AB-type thermal ALD of Mo on Mo(110) (A = bis(ethylbenzene)molybdenum, B = HCOOH), doses: 10 Pa for 2 s then 100 Pa for 10 s, with 5 s purges, PhEt: ethylbenzene by a mean-field microkinetic model on rev-vdW-DF2 (worse than guessing on published processes) (remark: this model missed its lab check; the model has no sink for the precursor's carbon, so any that stays limits growth; saturation is unsure, as dense layers rebuild the surface; no growth of Mo, with solid C favoured; that may be false, as this functional puts deposition too far uphill) -> net Mo atom uptake per ALD cycle at 300 °C 0.00 atoms/nm²